{"formula": "V_O + H near the interface of a-HfO2 on a-SiO2", "case": "within non-crystalline HfO2, 2.0 Å from interface no. 1", "xc": "HISS", "remark": "one site in one model; a nearby site is lower; a lower state of another sort isn't counted; not checked against measurements", "Eb(H) at constant q = +1 (vs. free H atom, Eb > 0 means bound) [eV]": 3.89}
{"formula": "Si3N4(0001) (β phase, NH2: 6.0 nm⁻², NH: 6.0 nm⁻²)", "case": "C atom (in C5H4F3O2, which has no bond to the surface; bonded to 3 F and C) of reacted trifluoroacetylacetone (enol) (split into C5H4F3O2 (with no bond to the surface) and H (on N)), adsorbed at an areal density of 0.67/nm²", "xc": "r2SCAN ΔSCF on r2SCAN+rVV10 geometries", "remark": "not checked against measurements; other products may be lower; less sure, as electrons probably drifted into a level that the hole pulls down", "core-level C 1s binding-energy shift (relative to C bonded to 3 F and C in gaseous Htfac) [eV]": -2.19, "final-state (screening) part of the C 1s shift (relative to C bonded to 3 F and C in gaseous Htfac) [eV]": -0.96}
{"formula": "amorphous HfO2 initially with 6.7 OH per nm², after 3.3 per nm² of the OH were replaced with F", "case": "recoil ejection of F from the surface, outward normal impulse on the fluorine atom, bound to the surface via 2 hafnium neighbors and recessed 1.93 Å from the highest atom, 1.19 nm² simulation cell at 0 K", "xc": "r2SCAN molecular dynamics", "remark": "not checked against measurements; the fragment may still share charge with the slab where its flight was stopped; a learned potential made the glass", "outward kinetic energy of escaped fluorine (estimated, 9.932 eV recoil) [eV]": 0.44}
{"formula": "amorphous indium gallium zinc oxide with an atomic ratio of In:Ga:Zn = 5:1:6", "case": "Zn atom (bonded to 4 O; 3.10 Å from the defect) at an O vacancy holding one H (charge -1; as H on metal; the missing O was bonded to 1 In and 2 Zn; nearest metals Zn at 1.9 Å, Zn at 2.0 Å, In at 2.4 Å, In at 2.7 Å and Zn at 2.8 Å)", "xc": "DFT (r2SCAN)", "remark": "such values missed their lab check; a learned potential made the glass; metals trap two of the electrons, and in HSE06 such forms are almost never as stable as charge +1", "nuclear quadrupole coupling constant C_Q of ⁶⁷Zn [MHz]": 31.7, "asymmetry parameter η of the electric field gradient tensor": 0.57}
{"formula": "isolated Sn adatom at the A step of stepped Co(0001) (square microfacet)", "xc": "RPBE", "closest Co contact distance at the base of the step [Å]": 2.64, "QTAIM charge at the foot of the step [e]": 0.23, "absolute Hirshfeld spin magnetic moment at the base of the step [Bohr magnetons]": 0.19}
{"formula": "diamond-cubic Ge", "sg": "Fd-3m", "case": "As_{Ge}-V_{Ge} pair, lowest-energy configuration for each charge state", "xc": "DD-r2SCAN", "minimum eigenvalue of the elastic dipole tensor P(q = -2), electron chemical potential at the VBM (positive for a defect that expands the host) [eV]": -13.7, "median eigenvalue of Pij for q = -2 and EF = Ev (positive = lattice expansion) [eV]": -5.2, "most positive principal value of the elastic dipole tensor for charge state -2, Fermi level pinned at the VBM (positive for an expansive defect) [eV]": -3.2}
{"formula": "amorphous In-Ga-Zn oxide (In:Ga:Zn = 2:3:1)", "case": "O atom (neighbours Ga at 1.89 Å (which has 4 O), Ga at 1.92 Å (4 O), Zn at 2.10 Å (4 O); 1.84 Å from the defect) at an O vacancy holding one H (charge +1; as H on metal; the missing O was bonded to 2 Ga and 1 Zn; nearest metals Ga at 1.7 Å, Zn at 2.2 Å, Ga at 2.2 Å, Zn at 2.8 Å and Ga at 3.2 Å)", "xc": "LAK ΔSCF on r2SCAN geometries", "remark": "not checked against measurements; a learned potential made the glass; includes a lasting rearrangement of the glass; without the cell's charged background, about 0.2 eV higher per unit of positive charge", "EB(O 1s) − ⟨EB(O 1s, defect-free film)⟩ [eV]": 0.88}
{"formula": "reaction Sc(acac)3* → Sc(CH3C(O)CHC(CH2)O)(acac)2* + H* on Al/Sc-terminated Al3Sc(111) precovered with 4.9 CH3 per nm²", "case": "2.03 nm² cell, acac: acetylacetonate", "xc": "r2SCAN+rVV10//rev-vdW-DF2", "remark": "the same calculation in rev-vdW-DF2 missed its lab check on clean surfaces' barriers; any barrier to entering the layer is left out", "Ea,app (from the gas-phase reactant) [eV]": -0.39}
{"formula": "H3PO4-mediated In–O bond scission in the In2O3 model cluster In(OH)2(H2O)-OIn(OH)2(H2O) in water", "case": "3 extra explicit H2O, [etchant] = 1 M, incoming ligand coordinates to the metal first", "xc": "LC-ωPBE-D3(BJ)/SMD//B3LYP-D4", "remark": "this method missed its lab check; includes the metal's uptake of water; the metal may hold too few waters; forms with a further bridge, which can be much lower, were left out", "reactant-complex free energy at 25 °C, referenced to the free reactants [kJ mol⁻¹]": -93.4, "first transition-state free energy referenced to the reactants at infinite separation (indium–oxygen bond formation, 25 °C) [kJ mol⁻¹]": -82.2, "ΔG for forming the first intermediate, with the bond unbroken and a new non-water ligand on the metal, from the separate reactants at 25 °C [kJ mol⁻¹]": -124.1, "Gibbs free energy ΔG at 25 °C of the second transition state, in which the In–O bond forms and hydrogen is transferred, referenced to infinitely separated reactants [kJ mol⁻¹]": -103.6, "ΔG(separated reactants → Int2) at 25 °C, with the bond still intact and a new ligand other than water on the metal [kJ mol⁻¹]": -113.6, "G(TS3, In-O breaking) − ΣG(isolated reactants) at 25 °C [kJ mol⁻¹]": -74.7}
{"formula": "orthorhombic Al2Ti", "sg": "Cmmm", "case": "O_{i}-V_{Al} pair, V_Al on the 2b site, cell setting with a < b", "xc": "DFT (r2SCAN)", "remark": "not checked against measurements", "formation energy relative to the most stable O site in the extreme Al-rich limit, where a native defect has zero formation energy [eV]": 1.28, "formation energy relative to the most stable O site in the extreme Ti-rich limit, where a native defect has zero formation energy [eV]": 0.51, "defect formation energy relative to the lowest-energy O site, with chemical potentials halfway between their extremes [eV]": 0.90}
{"formula": "the reaction Mo((CH3)3CN)2(N(CH3)2)2* → Mo((CH3)3CN)2(CH3NCH2)(N(CH3)2)* + H* on Mo(110) precovered with 2.3 (CH3)3CN per nm²", "case": "1.75 nm² cell", "xc": "r2SCAN+rVV10//rev-vdW-DF2", "remark": "the same calculation in rev-vdW-DF2 missed its lab check on clean surfaces' barriers", "ETS − EIS, with the adsorbed reactant as initial state [eV]": 0.54}
{"formula": "4H-SiC", "case": "Sc_{Si}-H_{i} pair, 4H polytype, charge 0, on the Si site with 4 C at 1.88 to 1.89 Å, atom: C with 3 Si at 1.83 to 1.84 Å and 1 Sc at 2.11 Å, 2.1 Å from the defect", "xc": "PBEsol ΔSCF on r2SCAN geometries", "remark": "such values missed their lab check", "C 1s binding energy shift with respect to the corresponding site in the pristine bulk [eV]": -0.87, "C 1s core-level shift with respect to the site-averaged pristine bulk value [eV]": -0.89}